Computed values

rev-vdW-DF2 gives hexagonal xenon (P63/mmc) (at 6 GPa) (remark: doubtful) an electron effective mass of 0.46 electron masses.

HSE06+D3(BJ) predicts that triclinic C12H14Cl4N4O2Pt (P-1) has an electron effective mass of 2.75 electron masses.